First-principles data

| formula | case | method | remark | result |
|---|---|---|---|---|
| O_i near the m-HfO<sub>2</sub>(001)/a-SiO<sub>2</sub> interface | 0.1 Å deep in the amorphous SiO<sub>2</sub> measured from interface #2, number of Si bonds 2 for charge 0 e and 2 for charge -2 e | hybrid DFT (HSE06) | one site in one model; the defect moves or rebonds away from this site; its depth differs with its charge | total spin magnetization in charge state -2 0.00 μ_B; d(O–Si), shortest bond of the O atom, q = -2 1.614 Å; q<sub>IAO</sub>(O), charge state -2 -0.91 e |
| reaction TiCpCl3(g) + 3/2 Si2H6(g) → TiSi2(s) + CpH(g) + SiCl2(g) + 7/2 H2(g) + HCl(g) | - | rev-vdW-DF2 | this method missed its lab check, putting depositions too far uphill | E<sub>elec</sub>(products) − E<sub>elec</sub>(reactants) 2.41 eV; free energy of reaction, ΔG<sub>r</sub>, at 200 °C and a partial pressure of 1 bar for each gas 0.02 eV; free energy of reaction, ΔG<sub>r</sub>, at 300 °C and a partial pressure of 1 bar for each gas -0.44 eV; free energy of reaction, ΔG<sub>r</sub>, at 400 °C and a partial pressure of 1 bar for each gas -0.90 eV |